Calculations on the reaction Al(CH3)* + 2 F* → AlF2(CH3)(g) at the added Al atom (originally bonded to 5 F) on α-AlF<sub>3</sub> (01-12) surface with one additional AlF<sub>3</sub> unit on it (1.92 nm² slab cell) with RPBE//r2SCAN+rVV10 (remark: not checked against measurements) yield an energy required for desorption of the etch product of 1.73 eV.